I4/mmm In(101) on C2/c Nb2O5(100) by r2SCAN+rVV10 with HSE06 band edges (remark: this method failed a lab check: a barrier's change between two metals on one substrate) -> electron Schottky barrier 0.19 eV, hole Schottky barrier 3.91 eV
MoP(0001) (P-6m2) covered by Sb2Te(0001) (P-3m1) by r2SCAN+rVV10 -> work of interfacial separation 2.41 J/m^2, closest atomic contact across the interface 2.67 Å, CPD 0.03 eV
ZnGeAs2(101) (I-42d) covered by ZnGeP2(101) (I-42d), coincidence cell 2 by r2SCAN+rVV10 -> work of separation (WoS) 1.88 J/m^2, minimum atom–atom separation across the interface 2.35 Å, interface dipole potential step 0.11 eV
AlP(110) (F-43m) grown on Si(110) (Fd-3m), coincidence cell 2 by hybrid DFT (HSE06) (remark: this method missed its lab check) -> band offset VBM(AlP) − VBM(Si) -1.06 eV, band offset CBM(AlP) − CBM(Si) 0.07 eV [measured: the interface of AlP with Si: valence band offset = 1.35 eV (Si's edge is the higher)]
Cu2GeS3(010) (Cc) covered by TiW(110) (Fd-3m) [bcc (110)] by r2SCAN+rVV10 (remark: this method failed a lab check: work of separation) -> work of interfacial separation 2.97 J/m^2
Ru on an InP(110) substrate by r2SCAN with HSE06 band edges (remark: this method failed a lab check: a barrier's change between two contacts on one III–V crystal; this method failed a lab check: a barrier's change between two nitrides or other such compounds on Si or Ge) -> electron Schottky barrier 0.06 eV, hole Schottky barrier 1.28 eV [measured: Ru on InP: Schottky barrier for holes = 0.57 eV ((100) face, p-type, in air)]
PdGa(100) (P2_13) covered by Ta2Si(101) (I4/mcm) by r2SCAN+rVV10 -> work of interfacial separation 3.27 J/m^2, closest atomic contact across the interface 2.33 Å, CPD -0.52 eV
LaSi2 on a GaP(001) substrate by r2SCAN with HSE06 band edges (remark: this method failed a lab check: a barrier's change between two contacts on one III–V crystal; this method failed a lab check: a barrier's change between two nitrides or other such compounds on Si or Ge) -> electron Schottky barrier 1.44 eV, hole Schottky barrier 0.79 eV
In4Sn3O12(001) (P-1) with a Pt(111) (Fm-3m) overlayer by r2SCAN+rVV10 with HSE06 band edges (remark: this method failed a lab check: a barrier's change between two metals on one substrate) -> electron Schottky barrier 0.46 eV, hole Schottky barrier 2.32 eV
ScAl3N4(010) (Cm) [wurtzite (11-20)] with an YGa2(10-11) (P6/mmm) overlayer by r2SCAN+rVV10 with HSE06 band edges (remark: this method failed a lab check: a barrier's change between two metals on one substrate) -> electron Schottky barrier 2.09 eV, hole Schottky barrier 2.95 eV
SiO2(101) (I-42d) covered by Ge2ON2(100) (Cmc2_1) by r2SCAN+rVV10 -> closest atomic contact across the interface 1.63 Å
Ge–AlxGa1−xAs (x = 0.75) heterointerface, (110) orientation, at the in-plane lattice constant of Ge by HSE06 + SOC (remark: this method failed a lab check: barrier for electrons) -> band offset CBM(Al0.75Ga0.25As) − CBM(Ge) 0.145 eV
CaSr on an amorphous ZrO2 substrate by r2SCAN with HSE06 band edges (remark: a learned potential made the glass; doubtful) -> hole Schottky barrier 4.369 eV
MgF2(100) (P4_2/mnm) with a TaN(10-10) (P-6m2) overlayer by r2SCAN+rVV10 with HSE06 band edges (remark: this method failed a lab check: a barrier's change between two metals on one substrate) -> electron Schottky barrier 4.13 eV, hole Schottky barrier 5.50 eV
I4/mcm TiSb2(110) on I-42d SiO2(101) by r2SCAN+rVV10 (remark: this method failed a lab check: work of separation) -> work of interfacial separation 1.12 J/m^2
Ru4Si3(001) (Pnma) covered by Au(111) (Fm-3m) by r2SCAN+rVV10 -> work of interfacial separation 2.97 J/m^2, closest atomic contact across the interface 2.46 Å, CPD 0.56 eV
largely disordered PtZr on an amorphous Al2O3 substrate, with 4.5 O/nm² at the interface by DFT (r2SCAN) (remark: a learned potential made the glass) -> workfunction of the detached gate metal 3.904 eV
amorphous Ti0.7Hf0.3O1.71N0.19 on 4H-SiC by r2SCAN with hybrid band edges (remark: a learned potential made the glass; this method failed a lab check: barrier for electrons) -> conduction-edge offset (Ti0.7Hf0.3O1.71N0.19 relative to 4H-SiC) -0.443 eV
Sb in place of Si at the interface of NiSi2(111) on Si(111), type B, 0.49×10¹⁴ per cm² by DFT (r2SCAN) (remark: a nearly equal site gives another shift; an idealized interface; this method failed its lab check) -> dopant-induced shift of the electron Schottky barrier -0.06 eV
AlGaAs2(100) (P-4m2) [zincblende (110)] with a Co2Al9(101) (P2_1/c) overlayer by r2SCAN+rVV10 with HSE06 band edges (remark: this method failed a lab check: a barrier's change between two metals on one substrate) -> electron Schottky barrier 0.93 eV, hole Schottky barrier 0.82 eV
ScNiGa2 on a CdZnTe2(110) substrate by DFT (r2SCAN) -> interface energy E_int 0.52 J/m^2
PtSi(001) contact to Si(001) with bismuth substituted for silicon at the interface, 0.84×10¹⁴ per cm² by hybrid DFT (HSE06) (remark: an idealized interface; the same calculation in r2SCAN failed its lab check) -> dopant-induced shift of the electron Schottky barrier -0.24 eV
HfB2(11-20) (P6/mmm) covered by MoN(11-20) (P6_3mc) by r2SCAN+rVV10 -> work of interfacial separation 3.78 J/m^2, closest atomic contact across the interface 1.51 Å, CPD -0.27 eV
BiScO3–SrxPb1−xSnO3 (x = 0.5) heterointerface, (001) orientation, at the in-plane lattice constant of BiScO3 by a dielectric-dependent hybrid + SOC -> band offset VBM(BiScO3) − VBM(Sr0.5Pb0.5SnO3) 0.237 eV, calculated band gap Eg of BiScO3 3.488 eV, calculated band gap Eg of Sr0.5Pb0.5SnO3 3.327 eV
AgInO2(01-12) (R-3m) covered by LaPd3(100) (Pm-3m) by r2SCAN+rVV10 (remark: this method failed a lab check: work of separation) -> work of interfacial separation 1.80 J/m^2
Na(110) on top of LaScO3(001) (orthorhombic perovskite structure) by r2SCAN+rVV10 (remark: this method failed a lab check: a work of adhesion's change between two substrates) -> work of separation (WoS) 0.64 J/m^2, work of adhesion (capped at twice the metal surface energy) 0.53 J/m^2, contact angle 0 degrees
Ba2ZrS4(001) (I4/mmm) covered by AlTi4N3(0001) (P6_3/mmc) by r2SCAN+rVV10 (remark: this method failed a lab check: work of separation) -> work of interfacial separation 2.00 J/m^2
CuPd(110) on top of AlF3(11−20) (rhombohedral trifluoride structure) by r2SCAN+rVV10 with HSE06 band edges -> electron Schottky barrier 1.73 eV
YGa2(11-20) (P6/mmm) covered by TiSi2(001) (Fddd) by r2SCAN+rVV10 -> work of interfacial separation 2.63 J/m^2, closest atomic contact across the interface 2.48 Å, CPD -0.60 eV
TiRe on α-Ga2O3(0001) by DFT (r2SCAN) -> interface energy E_int -0.59 J/m^2
Ia-3 Sc2O3(110) on P-4m2 AlGaAs2(112) [zincblende (110)] by r2SCAN+rVV10 with HSE06 band edges -> band offset VBM(Sc2O3) − VBM(AlGaAs2) -3.19 eV, band offset CBM(Sc2O3) − CBM(AlGaAs2) 0.74 eV
GeSe monolayer/As(0001) by r2SCAN+rVV10 -> unrelaxed work of separation W_sep 0.345 J/m^2, monolayer–substrate separation 3.202 Å, WF of the contact 4.485 eV, ΔE_vac on adding the sheet 0.024 eV